Computed values

1. MnCoB (Ima2): HSE06 (remark: doubtful: the cell and its end members may not have kept one structure) energy of mixing from Mn2B and Co2B in the I4/mcm structure -562.7 meV/atom
2. B2Co3Mn (Fmm2, #42): SevenNet-0 (machine-learned potential) (remark: doubtful: the cell and its end members may not have kept one structure) energy of mixing from Mn2B and Co2B in the I4/mcm structure 8.352 meV/atom
3. Mn3CoB2 (Fmm2): r2SCAN (remark: doubtful: the cell and its end members may not have kept one structure) energy of mixing from Mn2B and Co2B in the I4/mcm structure -86.31 meV/atom